Computed values

CeB6 (Pm-3m) | r2SCAN+D3 | Ce spin moment 0.93 μ_B [measured: ordered moment 0.7 μB (CaB6 type, for Ce, 1.3 K)]
skutterudite CeFe₄P₁₂ | B3LYP | Ce spin moment 0.88 μ_B